r²SCAN+rVV10 run on α-cristobalite SiO2(101) terminated by 4.9 non-geminal single silanol groups per nm², reaction O-SiH(NMe2)2* → O-SiH2(NMe2)* + MeN=CH2 (β-hydride elimination; following O-H* + SiH(NMe2)3 → O-SiH(NMe2)2* + HNMe2; the grafted Si is bonded to one O of the surface), surface cell area 1.63 nm² (remark: not checked against measurements; a lower path may exist) finished: energy barrier = 3.04 eV, barrier for the back reaction of the adsorbed products = 1.37 eV